Computed values

At the r2SCAN ΔSCF on r2SCAN+rVV10 geometries level, a C atom (in a molecule with no bond to the surface; bonded to H and 2 O) of intact adsorbed HCOOH on amorphous SiO2 with 4.1 OH per nm² (coverage 0.69 per nm²) (remark: not checked against measurements; one small patch, and a learned potential made the glass; the surface is metastable, as it has a lower form; less sure, as electrons probably drifted into a level that the hole pulls down) shows a core-level C 1s binding-energy shift (relative to C bonded to H and 2 O in gaseous HCOOH) of -0.18 eV and a final-state (screening) part of the C 1s shift (relative to C bonded to H and 2 O in gaseous HCOOH) of -1.12 eV.